NbMoRu<sub>6</sub> (P4/mmm), at a (001) biaxial strain of +2% / PBE / cell parameter a 3.944 Å / c-axis lattice parameter 7.576 Å
scandium aluminate (ScAlO<sub>3</sub>) (R3c), (11-20) facet, 10.1 Å thin film / r2SCAN / electron affinity χ 2.49 eV